Computed values

We ran r2SCAN on WMoVC3 in P-6 and found that its mass per unit volume is 10.15 g/cm³, its average nearest-neighbor distance is 2.157 Å, its a-axis lattice constant is 4.988 Å, its unit-cell parameter c is 2.783 Å and its ⟨d⟩ from the V site to its 6 NNs is 2.146 Å.

We ran r2SCAN on Au4Ag in No. 139 and found that its mass per unit volume is 17.02 g/cm³, its average nearest-neighbor distance is 2.900 Å, its a-axis lattice constant is 2.928 Å, its unit-cell parameter c is 20.39 Å and its ⟨d⟩ from the Ag site to its 12 NNs is 2.907 Å.

When Cu2IrZn in No. 123 is calculated with r2SCAN, the mass per unit volume is 12.67 g/cm³, the average nearest-neighbor distance is 2.586 Å, the a-axis lattice constant is 3.658 Å, the unit-cell parameter c is 3.768 Å and the ⟨d⟩ from the Cu site to its 12 NNs is 2.613 Å.

We ran r2SCAN on Mg3HgO4 in No. 215 and found that its mass per unit volume is 5.345 g/cm³, its average nearest-neighbor distance is 2.017 Å, its a-axis lattice constant is 4.716 Å and its ⟨d⟩ from the Hg site to its 4 NNs is 2.240 Å.

When BaSr2Ca2Te5 in No. 12 is calculated with PBEsol, the mass per unit volume is 4.867 g/cm³, the average nearest-neighbor distance is 3.221 Å, the a-axis lattice constant is 15.36 Å, the lattice parameter b is 4.638 Å, the unit-cell parameter c is 11.36 Å and the interaxial angle β in the conventional cell is 119.6 °.

When Ba2TiTaO6 in No. 123 is calculated with r2SCAN, the mass per unit volume is 7.480 g/cm³, the average nearest-neighbor distance is 2.184 Å, the a-axis lattice constant is 5.731 Å, the unit-cell parameter c is 4.052 Å and the ⟨d⟩ from the Ti site to its 6 NNs is 2.039 Å.

When Fe3Co2Pd in No. 10 is calculated with PBEsol, the mass per unit volume is 9.201 g/cm³, the average nearest-neighbor distance is 2.452 Å and the average distance from Pd to its 14 nearest neighbors is 2.677 Å.

We ran rVV10 on MoPtS2Te2 in No. 156 and found that its mass per unit volume is 7.025 g/cm³, its average nearest-neighbor distance is 2.624 Å, its a-axis lattice constant is 3.820 Å, its unit-cell parameter c is 11.42 Å and its ⟨d⟩ from the Mo site to its 6 NNs is 2.544 Å.

We ran r2SCAN on SbGaO3 in No. 54 and found that its mass per unit volume is 5.941 g/cm³, its average nearest-neighbor distance is 1.892 Å, its a-axis lattice constant is 5.338 Å, its lattice parameter b is 5.042 Å, its unit-cell parameter c is 9.947 Å and its ⟨d⟩ from the Sb site to its 4 NNs is 2.137 Å.

When Ge3N2O3 in No. 63 is calculated with PBEsol, the mass per unit volume is 5.684 g/cm³, the average nearest-neighbor distance is 1.905 Å, the a-axis lattice constant is 3.705 Å, the lattice parameter b is 9.630 Å, the unit-cell parameter c is 9.626 Å and the ⟨d⟩ from the Ge site to its 6 NNs is 1.968 Å.

We ran r2SCAN on Sr3CaS4 in No. 65 and found that its mass per unit volume is 3.381 g/cm³, its average nearest-neighbor distance is 2.954 Å, its a-axis lattice constant is 8.431 Å, its lattice parameter b is 11.92 Å, its unit-cell parameter c is 4.215 Å and its average distance from S to its 6 nearest neighbors is 2.981 Å.

We ran r2SCAN on BaHfN2 in No. 122 and found that its mass per unit volume is 7.456 g/cm³, its average nearest-neighbor distance is 2.231 Å, its a-axis lattice constant is 5.957 Å, its unit-cell parameter c is 8.632 Å and its average distance from Hf to its 4 nearest neighbors is 2.054 Å.